First-principles data

compound; symmetry; functional; mean atomic volume [Å3/atom]
Ga4In2N4SbP; Cm; DFT (PBEsol); 16
trigonal SrMoAsO₆; P312, No. 149; vdW-DF2; 15
Hf3Nb3Au2; R32; r2SCAN meta-GGA; 19
trigonal SrZn₂P₂; P-3m1, No. 164; vdW-DF-C09; 20
tetragonal MgBeGeSiAs₄; I-4, No. 82; HSE03; 22
rhombohedral ordered In₀.₈Al₀.₂P₀.₈Sb₀.₂; R3m, No. 160; optB88-vdW; 27
trigonal Sn₃S₂Te₄; P3m1, No. 156; rVV10; 29
rhombohedral Sc₂Zn₃Ge; R-3m, No. 166; MACE-MPA-0 (machine-learned potential); 17